Calculations on one Kr atom in ordinary-density a-SiO<sub>2</sub> constructed with a bond-switching algorithm (at one supercell's bottleneck, ringed by 7 Si and 7 O atoms and centred 2.22 Å from the nearest atom of the empty host, with a closest Kr–O contact of 2.69 Å) with PBE0-D3(BJ) on r²SCAN+rVV10 geometries (remark: the same calculation in r2SCAN+rVV10 missed its lab check on average over such films; the glass is a bond-switching model) yield an overall permeation barrier along the optimal minimum-energy path (MEP) through the glass, referenced to the isolated gas species of 2.02 eV and an E<sub>TS</sub> − E<sub>min</sub> for diffusion (TS: highest point of the easiest path through the glass, min: lowest-energy site) of 2.34 eV.
Calculations on one NH3 molecule in organosilicate glass (SiCOH) in porous form (methyl:Si = 2:3, cell formula Si<sub>27</sub>C<sub>18</sub>O<sub>45</sub>H<sub>54</sub>) (at the bottleneck of one simulation cell, centered 1.95 Å from the nearest atom of the unperturbed glass, shortest guest–host contact H···H 2.35 Å) with r²SCAN on r²SCAN+rVV10 geometries (remark: not checked against measurements; the glass is a bond-switching model; what the saddle joins is unconfirmed; one of the path's saddles is unconfirmed, so the barrier may be too low; a lower path may be missing) yield an overall permeation barrier along the optimal minimum-energy path (MEP) through the glass, referenced to the isolated gas species of -0.05 eV and an E<sub>TS</sub> − E<sub>min</sub> for diffusion (TS: highest point of the easiest path through the glass, min: lowest-energy site) of 0.17 eV.